We ran DFT-r2SCAN on a-HfO2/a-In3GaZn2O8 interface with a nearby oxygen vacancy (1.2 Å into the amorphous In3GaZn2O8 from interface 1) (remark: one site in one model; one charge is only metastable; the glass itself may hold the carrier; the defect moves or rebonds away from this site; a lower structure may be missing; the same calculation in HSE06 missed its lab check) and found that its +2/+1 CTL referenced to the VBM of amorphous In3GaZn2O8 is 2.05 eV and its +2/0 CTL referenced to the VBM of amorphous In3GaZn2O8 is 1.43 eV.